{"compound": "amorphous InGaZnO₄ slab with 15.5 H adatoms per nm² on its originally bare surface", "system": "surface unit cell of 1.16 nm²", "method": "r²SCAN+rVV10", "remark": "a rebuilt layer, which a real surface needn't reach; electrons probably enter the slab's conduction band, so it's sensitive to the cell and method; from a provisional projection; one patch of a glass that a learned potential made", "mean ICOHP of the intact back bonds to Ga, In, Zn before the modification (surface O bonded to 1 H of the added atoms) [eV]": -4.71, "mean ICOHP of the intact back bonds to Ga, In, Zn after the modification (surface O bonded to 1 H of the added atoms) [eV]": -3.75}